First-principles data

| crystal | symmetry | system | method | remark | electron band mass [m₀] |
|---|---|---|---|---|---|
| Sc₂In₃AlN₆ | Amm2 | - | revTPSS | - | 0.17 |
| RbCsGeF₆ | P3m1 | - | vdW-DF | - | 0.81 |
| Sn3PtS7Se | R3m | +1% uniaxial strain along [0001], other dimensions held | PBE | doubtful | 0.52 |
| ScIn3O6 | R3 | +1.6% biaxial strain in the (0001) plane | PBE | - | 0.26 |
| Ba2PSbO6 | Fm-3m | - | LDA | - | 0.40 |
| HfGeO₄ | P-42₁m | - | PBE | - | 0.40 |
| Li2MnV3O8 | R3m | at 4 GPa | PW91 | - | 1.67 |
| H₁₂CuGeN₂O₆ | P-1 | - | r²SCAN+D3(BJ) | - | 3.32 |
| WSSe | - | sheet | RPBE | - | 0.41 |
| Mg₂CdIn₂SiO₈ | Cm | biaxial ε∥ = -1.6%, (001) plane | r²SCAN | - | 0.30 |
| SnSi3O8 | P3m1 | - | PBE | - | 0.77 |
| ordered Ca₀.₅Sr₀.₅TiO₃ | P4/mmm | 1.5 GPa | r²SCAN | - | 0.59 |
| karrooite (MgTi₂O₅) | Cmcm | +2% biaxial (100) strain at constant perpendicular cell length | PBEsol | doubtful | 1.89 |
| alpha-LiAlO₂ | - | - | PBEsol | - | 0.52 |
| Mo4Se4TeS3 | Cm | +3% uniaxial strain along [100] | LDA | - | 0.59 |
| c-BN | - | 3 GPa | revPBE | - | 0.39 |
| anti-K2NiF4-type Ca₄Sb₂O | - | biaxial ε∥ = -0.8%, (001) plane | PBEsol | - | 0.19 |
| Lu4Ti3O12 | R-3 | - | r²SCAN | - | 1.45 |
| Cu₂CdMnCl₆ | R3 | - | PBE | - | 0.62 |
| Be3CaO4 | I-42m | - | PBE | - | 0.48 |
| Al₂InN₃ | P-3m1 | +2% biaxial (0001) strain at constant perpendicular cell length | PBE | doubtful | 0.34 |
| ilmenite CdSnO3 | R-3 | - | optB88-vdW | - | 0.18 |
| ordered Mg₀.₅Hg₀.₂₅Zn₀.₂₅Te | R3m | - | PBE | - | 0.07 |
| ordered Na₀.₅Li₀.₅Ta₀.₅Nb₀.₅O₃ | R3 | - | PBE | - | 1.19 |